Simulation summary

GaAl₂SbAs₂ [F222] by DFT (PBE) => cell volume per atom 25.8 Å³/atom